r2SCAN+rVV10 gives the band of the symmetric Ru-C stretch of CH bonded to two C and Ru (mixed with the skeletal bend at Ru bonded to seven C and O; one mode per cell) at the reacting site before the step O-Ru(C5H5)(CO)2* + H2O → O-Ru(OH)(CO)2* + CpH (earlier: RuCpEt(CO)2 binds at O-H and loses Et as C2H6) on Q³ α-cristobalite SiO2(101) surface (4.9 SiOH nm⁻²) (cell area 1.6 nm²) (remark: less sure, as it couples to atoms that were held) a share of the named motion in the band of 64 %.

r2SCAN+rVV10 gives the band of the bend of CH bonded to two C and Ru (mixed with the C-C stretch of CH bonded to two C and Ru; the 3rd highest in wavenumber of 5 such; 5 modes per cell) at the reacting site after the step Ru(EtCp)2 → C14H17Ru* + H* (Ru(EtCp)2 dissociates at a C-H bond of an ethyl's CH3) on Ir(111) with no preadsorbed species (cell area 1.0 nm²) (remark: the product may have lower forms) a share of the named motion in the band of 54 %.

r2SCAN+rVV10 gives the band of the up-and-down vibration of H bonded to three Ru (mixed with the in-plane vibration of H bonded to three Ru; one mode per cell) at the reacting site after the step C5H5* → C5H4* + H* (earlier: Cp is adsorbed alone) on Ru(0001) with no preadsorbed species (cell area 1.0 nm²) (remark: the product may have lower forms) a share of the named motion in the band of 79 %.

r2SCAN+rVV10 gives the band of the rock of CH3 bonded to C (mixed with the C-C stretch of CH3 bonded to C; the 3rd highest in wavenumber of 3 such; 3 modes per cell) at the reacting site after the step AsH2C(CH3)3(g) → AsHC(CH3)3* + H* (at two bonded surface atoms (bare Al and bare As)) on AlAs(110), clean (cell area 1.4 nm²) (remark: the product may have lower forms) a share of the named motion in the band of 66 %.

r2SCAN+rVV10 predicts that the band of the bend of OH bonded to Ga (mixed with the bend of OH bonded to two Zn; one mode per cell) at the reacting site before the step O-SiH2(NEt2)* + H2O → O-SiH2(OH)* + HNEt2 (earlier: SiH2(NEt2)2 binds at O-H and loses NEt2 as HNEt2) on OH-terminated amorphous InGaZnO4 (6.9 OH nm⁻²) (cell area 1.2 nm²) (remark: one small patch, and a learned potential made the glass) has a share of the named motion in the band of 74 %.

r2SCAN+rVV10 predicts that the band of the up-and-down vibration of H bonded to three Mo (mixed with the in-plane vibration of H bonded to three Mo; one mode per cell) at the reacting site before the step OMe* + H* → MeOH (earlier: MeOH dissociates at a bond to H) on Mo(110) with no preadsorbed species (cell area 1.1 nm²) has a share of the named motion in the band of 67 %.